DFT results

compound & space group & case & functional & remark & result \\
\hline
aqueous cleavage of the Si-O bond of Si(OH)F2-OSiH3 (a cluster model of SiO2) by water (helped by acetic acid) & - & extra explicit waters: 3, etchant: 1 M, mechanism: associative & r2SCAN-D4/SMD//B3LYP-D4 & this method missed its lab check; in ωB97M-V/SMD it lies below a neighboring minimum, so is no barrier from that side & G$_{rel}$ of the 4th TS (Si–O bond-breaking step, 25 °C, separated reactants as reference) 33.5 kJ/mol \\
methylated amorphous SiO$_2$ with 2.8 Si-CH$_3$/nm² and 1.4 OH/nm² (model of SiOCH) & - & reaction O-[C4H12NSi]* + MoO2Cl2 → O-MoOCl2(O[C4H12NSi])* at a full inhibitor layer of bis(dimethylamino)dimethylsilane (bound by SiMe2(NMe2)2 + H* → SiC4H12N* + C2H7N; 0.7 per nm²), at a gas pressure of 10 Pa, in a 1.45 nm² simulation cell & transition-state theory on HSE06-D3(BJ)//r2SCAN+rVV10 & not checked against measurements; from a constrained structure, not a true saddle; one patch of a glass that a learned potential made; the product can fall back, so it assumes a further step that takes 1 s; the slab may have a lower form; with estimated vibrations & log₁₀ of the net reaction rate per surface site (s⁻¹) at 250 °C, side reactions ignored -12.9; log₁₀ of the net reaction rate per surface site (s⁻¹) at 400 °C, side reactions ignored -10.8; log₁₀ of the net reaction rate per surface site (s⁻¹) at 550 °C, side reactions ignored -11.2 \\
an O vacancy with added 2 H near the interface of amorphous Al2O3 on amorphous InGaZnO4 & - & 2.5 Å into the amorphous InGaZnO4 from interface 2 & HSE06 & one site in one model; a nearby site is lower; a lower state of another sort isn't counted; a lower structure may be missing; the passivant doesn't stay bonded at the defect; includes a wider rearrangement of the stack; an unsure charge correction; not checked against measurements & −ΔE for the capture of 2 free H atoms, E$_F$ at the VBM of a-InGaZnO$_4$ 10.64 eV; passivation energy gain relative to 2 free H atoms (positive = bound), for a midgap Fermi level in a-InGaZnO$_4$ 8.02 eV \\
a-InGaZnO$_4$ (low density, 5.53 g/cc) & - & Ga atom (neighbours O at 1.83, 1.85 and 1.87 Å; H at 1.60 Å; nearest metal Zn at 2.89 Å; 1.6 Å from the defect) at an O vacancy holding one H (charge +1; as H on metal; the missing O was bonded to 1 In and 2 Ga; nearest metals Ga at 1.7 Å, In at 2.2 Å, Ga at 2.5 Å, Zn at 3.0 Å and Ga at 3.5 Å) & LAK on r2SCAN geometries & such values missed their lab check; a learned potential made the glass & ⁷¹Ga quadrupolar coupling constant C_Q 13.5 MHz; η (EFG) 0.74 \\
monoclinic hafnium dioxide & P2$_1$/c & H-C pair (H$_{i}$–C$_{O}$), O site with Hf coordination number 4 and average bond distance 2.20 Å, supercell moment 1 μB for charge -2, 0 μB for charge -3 & r2SCAN & one charge is never the lowest (negative U); the pair isn't bound at some charges; such energies were too low in their lab check & vertical emission energy for radiative electron capture at charge state -2 1.22 eV; vertical optical transition energy for electron ionization at q = -3 3.04 eV \\
diamond cubic elemental silicon & Fd-3m & F-B pair (F$_{i}$–B$_{Si}$), net charge 0 e & r2SCAN & such values missed their lab check; one k-point can split like atoms by about 0.3 eV; the frozen core may make Si's shifts 10 to 20% too large & Si 2p XPS binding energy shift from the pristine host (initial-state approximation, one atom 1.2 Å away from the defect center) 1.03 eV; initial-state E$_B$(defective) − E$_B$(pristine) for Si 2p, averaged over 2 atoms 2.6 Å from the defect center 0.03 eV; Si 2p XPS binding energy shift from the pristine host (initial-state approximation, one atom 3.0 Å away from the defect center) 1.17 eV; initial-state E$_B$(defective) − E$_B$(pristine) for Si 2p, averaged over 2 atoms 3.1 Å from the defect center -0.02 eV; Si 2p XPS binding energy shift from the pristine host (initial-state approximation, one atom 3.3 Å away from the defect center) -0.05 eV; initial-state E$_B$(defective) − E$_B$(pristine) for Si 2p, averaged over 2 atoms 3.7 Å from the defect center 0.02 eV \\
Al$_2$O$_3$(0001) (α phase, clean surface) & - & surface O atom (bonded to 3 Al, and to Mo of the adsorbate; 0.1 Å below the adsorbate-free surface's top heavy atom; one of 2 alike) beside the adsorbed product of the step MoCl5 → MoCl4* + Cl*, 0.73 nm⁻² coverage & r2SCAN+rVV10 & the product may have lower forms & minimum bond distance r$_{min}$(O–Al) 1.80 angstrom; distance from O to its farthest bonded Al neighbor 2.05 angstrom; O(surface)-Mo(adsorbate) bond distance 2.19 angstrom \\
N-terminated rock-salt TiN(111) / MnP-type NiSi(010) junction & - & written bottom/top, 15:4 surface unit cells matched, mismatch strain up to 3%, each crystal twisted by 6° from the previous one (close-packed rows) & PBEsol + Landauer transport & the same calculation in r2SCAN missed its lab check on sharp joins of pure metals; an idealized interface & area-normalized resistance 2.60 fΩ m²; average reflection probability for electrons incident from the lower TiN 80.1 %; mean electron reflection probability for incidence from the upper NiSi 55.6 %; specific Landauer conductance (per unit area) 0.2604 ×10¹⁵ S/m² \\
cobalt disilicide (CoSi$_2$) & Fm-3m & fluorite structure, (111)[-1-12] shear, other stress components relaxed & r2SCAN & this method missed its lab check; in r2SCAN an instability sets in before the peak; the crystal gives way abruptly & theoretical shear strength at the first true-stress peak 21.9 GPa \\
Mg in place of Al at the 180° domain wall on (10-10) in wurtzite AlN & - & the zigzag inversion boundary IDB*, charge -1, one defect per 93 Å² of wall & PBEsol on r2SCAN+rVV10 geometries & not checked against measurements; uncorrected for its images' field, which can attract the wall & defect–wall interaction energy, with attraction counted as positive 0.085 eV; magnitude of the defect energy difference between the two domains 0.000 eV \\
the reaction Hf(N(CH3)2)2(NH2)* + H* → Hf(N(CH3)2)(NH2)* + HN(CH3)2* on Hf/N-terminated HfN(100) & - & - & harmonic transition-state theory on r2SCAN+rVV10//rev-vdW-DF2 & the same calculation in rev-vdW-DF2 missed its lab check on barriers; the program warned about an electronic state; only an estimate, as no saddle converged & base-10 logarithm of the per-site reverse rate constant in s⁻¹ at 300 °C and unit coverages 5.5 \\
thermal ALD of RhAl on Al/Rh-terminated RhAl(110) from RhCp(CO)2, then Al(CH3)3, then H2 & - & doses: 10 Pa for 2 s then 100 Pa for 10 s then 100 Pa for 10 s, with 5 s purges & a mean-field microkinetic model on r2SCAN+rVV10//rev-vdW-DF2 (worse than guessing on published processes) & this model missed its lab check; the model has no sink for the precursor's carbon, so any that stays limits growth & lowest deposition temperature within the ALD window, scanned from 50 to 400 °C 275 °C \\